First-principles data

Ga vacancy with added 3 H near the interface of amorphous SiO2 on amorphous InGaZnO4 (model 2), 2.4 Å into the amorphous InGaZnO4 from interface 1
functional: HSE
remark: one site in one model; the defect moves or rebonds away from this site; includes a wider rearrangement of the stack; not checked against measurements
binding energy of 3 H relative to free atoms (positive = bound), in charge state 0 before and after: 13.13 eV
binding energy against dissociation into 3 free H atoms (positive = bound), at E_F = E_C of amorphous InGaZnO4: 10.86 eV